Task: estimate the TPSS result for Sn2CSi (P-4m2).
Answer: formation energy 0.62 eV per atom

Task: estimate the PBE result for CoNiSnSi (P4mm) (remark: doubtful: it includes the strain energy of another functional's geometry).
Answer: formation energy -0.07 eV per atom

Q: What does r²SCAN give for Mg3Zn4O7 (Cm) (ordering with Cm symmetry, 48% of pairs unlike)?
A: The formation energy is -2.19 eV per atom.

Q: What does revPBE give for BiVSe4 (Cmmm) (remark: doubtful: it includes the strain energy of another functional's geometry)?
A: The formation energy is -0.18 eV per atom.